Calculated properties

PW91 gives the (11-20) surface of wurtzite MgSe [P63mc] (4.2 Å film) an electron affinity of 3.19 eV. PBEsol gives a rhombohedral MgGePAs(11-20) slab [R3m] (film 8.0 angstroms in thickness) a surface energy of 0.37 J/m². PBE gives Y4HfZr3O14 [R-3m] (remark: doubtful) an energy of formation of -3.52 eV per atom. SCAN gives a C substitutional on N (site 4 of 8) in monoclinic GeHf5N8 [Pm] (C doping level: 12.5%) a net spin moment of the cell of 1 μB and a largest spin moment on one atom of 0.395 μB.